InS [C2/m, no. 12] (at a temperature of 300 K) was studied in r2SCAN+rVV10, where its lattice thermal conductivity within one 100 nm grain (a) equals 5.1 W/(m K), its lattice thermal conductivity within one 100 nm grain (b) equals 4.2 W/(m K) and its lattice thermal conductivity within one 100 nm grain (c) equals 1.6 W/(m K).
Within r2SCAN, Al5C3N [P63/mmc] (at 300 K) is found to have a lattice thermal conductivity within one 100 nm grain (a) of 12 W/(m K), a lattice thermal conductivity within one 100 nm grain (b) of 12 W/(m K) and a lattice thermal conductivity within one 100 nm grain (c) of 8.8 W/(m K).